Simulation summary

Crystal; System; Method; Remark; ¹⁷O quadrupolar coupling constant C_Q [MHz]
a-InGaZnO (In:Ga:Zn = 4:1:1); "O atom (bonded to 3 In and 1 Zn; 3.04 Å from the defect) at an O vacancy (charge +2; the missing O was bonded to 2 In and 1 Zn; nearest metals Zn at 1.9 Å, In at 1.9 Å, In at 2.3 Å, In at 3.1 Å and In at 3.2 Å)"; HSE06 on r2SCAN geometries; "such values missed their lab check; a learned potential made the glass; the sign means little, as η is near 1"; -3.10
amorphous Ga2O3 (a-Ga2O3); "O atom (bonded to 3 Ga; 3.87 Å from the defect) at interstitial H (charge -1; as a hydroxyl; nearest metals Ga at 2.4 Å, Ga at 2.5 Å, Ga at 2.6 Å, Ga at 2.6 Å and Ga at 2.9 Å)"; HSE06 on r2SCAN geometries; "such values missed their lab check; a learned potential made the glass; metals trap two of the electrons; includes a lasting rearrangement of the glass"; 5.35